Compound; Space group; Case; Functional; Conduction band minimum below the vacuum level [eV]
As₂Ga₅P₂Sb; Imm2; (100) face, film thickness 4.0 Å; DFT-PBE; 3.8
FeB-type SiTi; Pnma; (100) face, film thickness 6.5 Å; DFT-r2SCAN; 2.9
ilmenite NaNbO₃; -; (101̄1) face, film thickness 8.9 Å; DFT-PBEsol; 2.6
MgO; -; (0001)-oriented film, thickness ~11 Å, Zn replacing the outermost Mg atoms; MS2; 3.8